{"formula": "MnFe2Ni9", "sg": "P4/mmm", "case": "+3% biaxial strain in the (110) plane, other dimensions held", "xc": "GGA-PBE", "mean density of states in a window of roughly ±0.4 eV centred on E_F [states/eV per atom]": 0.847, "spin polarization ratio near the Fermi energy [%]": -41.47, "highest spin moment of any atom [μB]": 3.366}
{"formula": "Hf2VC3", "sg": "P2_1/m, no. 11", "xc": "GGA-PBEsol", "mean density of states in a window of roughly ±0.4 eV centred on E_F [states/eV per atom]": 0.329, "configurational energy (P2/m ordering taken as zero) [meV/atom]": -33.22}
{"formula": "Ti6CN5", "sg": "C2/m, no. 12", "case": "(100) plane strained biaxially by +2.25%, remaining dimensions unchanged", "xc": "GGA-PBE", "mean density of states in a window of roughly ±0.4 eV centred on E_F [states/eV per atom]": 0.394, "elastic strain energy [meV/atom]": 18.74, "average in-plane stress (σ_xx + σ_yy)/2 (tensile > 0) [GPa]": 13.33}
{"formula": "WNiSi", "sg": "Amm2, no. 38", "case": "6 GPa", "xc": "GGA-PBEsol", "mean density of states in a window of roughly ±0.4 eV centred on E_F [states/eV per atom]": 0.580}
{"formula": "HfTaMoC3", "sg": "C2/c, no. 15", "case": "uniaxial strain ∥ [010]: +1%", "xc": "GGA-PBE", "mean density of states in a window of roughly ±0.4 eV centred on E_F [states/eV per atom]": 0.402, "elastic strain energy [meV/atom]": 1.584, "uniaxial stress σ (positive in tension) [GPa]": 4.308}
{"formula": "TiSn3S4Te4", "sg": "C2/m", "case": "+5.4% shear strain between [100] and [010]", "xc": "DFT-LDA", "mean density of states in a window of roughly ±0.4 eV centred on E_F [states/eV per atom]": 0.454}
{"formula": "Pb3HfNb2O9", "sg": "Cmmm, no. 65", "case": "6 GPa", "xc": "GGA-PBEsol", "mean density of states in a window of roughly ±0.4 eV centred on E_F [states/eV per atom]": 0.293}
{"formula": "MnCoP", "sg": "Pnma, no. 62", "case": "(001) plane strained biaxially by -1.5%", "xc": "GGA-PBE", "mean density of states in a window of roughly ±0.4 eV centred on E_F [states/eV per atom]": 0.504, "spin polarization ratio near the Fermi energy [%]": -18.30, "highest spin moment of any atom [μB]": 2.665, "average in-plane stress (σ_xx + σ_yy)/2 (tensile > 0) [GPa]": -5.485}
{"formula": "W2MoReS8", "sg": "P-6m2", "case": "at 1.5 GPa", "xc": "GFN1-xTB (tight binding)", "remark": "doubtful: it relaxed to a cell whose proportions differ from the given one's by over 8%", "mean density of states in a window of roughly ±0.4 eV centred on E_F [states/eV per atom]": 0.243}
{"formula": "Ta2NbCo9", "sg": "P-3m1, no. 164", "case": "uniaxial strain ∥ [11-20]: +1.5%", "xc": "DFT-LDA", "mean density of states in a window of roughly ±0.4 eV centred on E_F [states/eV per atom]": 1.171}
{"formula": "MgCr4O8", "sg": "F-43m, no. 216", "case": "(001) plane strained biaxially by -1%", "xc": "GGA-PBE", "mean density of states in a window of roughly ±0.4 eV centred on E_F [states/eV per atom]": 0.512, "spin polarization ratio near the Fermi energy [%]": 99.90, "highest spin moment of any atom [μB]": 2.078, "elastic strain energy [meV/atom]": 1.362, "average in-plane stress (σ_xx + σ_yy)/2 (tensile > 0) [GPa]": -1.833}
{"formula": "AuCuSn2", "sg": "P-31m, no. 162", "case": "uniaxial strain ∥ [1-100]: +2.4%", "xc": "GGA-PBE", "mean density of states in a window of roughly ±0.4 eV centred on E_F [states/eV per atom]": 0.342}
{"formula": "CrS2", "sg": "Fd-3m", "case": "started as R-3m", "xc": "rev-vdW-DF2", "mean density of states in a window of roughly ±0.4 eV centred on E_F [states/eV per atom]": 0.690, "spin polarization ratio near the Fermi energy [%]": 79.14, "highest spin moment of any atom [μB]": 2.266, "energy relative to the 1T phase [meV/atom]": 28.07}
{"formula": "NbSSe", "sg": "P-6m2", "case": "P-6m2 order with 5% unlike pairs", "xc": "r²SCAN", "remark": "doubtful", "mean density of states in a window of roughly ±0.4 eV centred on E_F [states/eV per atom]": 0.675}
{"formula": "VCr2Ta3C6", "sg": "P3, no. 143", "xc": "GGA-PBE", "mean density of states in a window of roughly ±0.4 eV centred on E_F [states/eV per atom]": 0.480}
{"formula": "Al6C3As2", "sg": "R-3m, no. 166", "xc": "r²SCAN+rVV10", "mean density of states in a window of roughly ±0.4 eV centred on E_F [states/eV per atom]": 0.120}